Within DFT (PBEsol), a sheet of NbOS (-1.2% biaxial strain in its plane) (remark: doubtful) is found to have a work function of 5.96 eV.

A sheet of NiO was studied in DFT (PBEsol), where its work function equals 4.97 eV.

A sheet of NbMoO4 (+2.4% biaxial strain in its plane) was studied in DFT (PBEsol), where its work function equals 7.29 eV.

Within optB88-vdW, a sheet of FeS (-0.75% uniaxial strain in its plane, at right angles to a shortest lattice vector) is found to have a work function of 4.90 eV.

Within MS2, a sheet of Mo3Nb2S12V is found to have a work function of 6.13 eV.

Within WC, a sheet of Se2Ti is found to have a work function of 5.42 eV.

Within hybrid DFT (HSE06), a sheet of ordered Zr0.5Ti0.5Te2 is found to have a work function of 4.87 eV.

A sheet of SnTe4Zr was studied in DFT (r2SCAN), where its work function equals 5.47 eV.

A sheet of HfTaTe4 (+3% biaxial strain in its plane) was studied in vdW-DF2, where its work function equals 4.74 eV.

A sheet of ordered HfSnS0.5Se3.5 was studied in DFT (PBEsol), where its work function equals 5.85 eV.

Within hybrid DFT (HSE06), a sheet of SSeTi (remark: doubtful: this k-mesh is coarse for a metal) is found to have a work function of 5.38 eV.

A sheet of TiMo2Te6 was studied in DFT (PBEsol) (remark: doubtful), where its work function equals 4.67 eV.

Within WC, a sheet of MoS4Ta (+0.8% biaxial strain in its plane) is found to have a work function of 6.08 eV.

Within DFT (PBE), a sheet of Cl6IrRu (+1% uniaxial strain along a shortest lattice vector) is found to have a work function of 5.89 eV.

Within DFT-LDA, a sheet of MoReS4 is found to have a work function of 4.76 eV.

Within DFT (PBEsol), a sheet of PdS3Se3Ta2 (remark: doubtful) is found to have a work function of 5.47 eV.

Within DFT (PBEsol), a sheet of MoReSe4 (-0.8% uniaxial strain in its plane, at right angles to a shortest lattice vector) is found to have a work function of 4.35 eV.

A sheet of TiVO4 was studied in DFT (PBEsol), where its work function equals 6.29 eV.

A sheet of ReSSe (on the lattice of WSSe) was studied in DFT (PBE) (remark: doubtful), where its work function equals 4.08 eV.

A sheet of SeTeZr (on the lattice of MoSeTe) was studied in hybrid DFT (HSE06) (remark: doubtful: this k-mesh is coarse for a metal), where its work function equals 5.19 eV.

Within DFT (PBE), a sheet of Ga2SeTe2 (on the lattice of Sc2SeTe2) is found to have a work function of 5.32 eV.

Within r2SCAN+rVV10, a sheet of TaWS3Se (-2% uniaxial strain in its plane, at right angles to a shortest lattice vector) (remark: doubtful) is found to have a work function of 5.75 eV.

A sheet of IrO2 was studied in DFT-LDA, where its work function equals 6.56 eV.

A sheet of ordered Ta0.5Nb0.5S2 was studied in PW91, where its work function equals 6.14 eV.